{"compound": "SrSnO2", "space_group": "P21/m", "system": "+2.25% shear strain between [001] and [010]", "method": "PBEsol", "theoretical smallest direct gap [eV]": 1.884}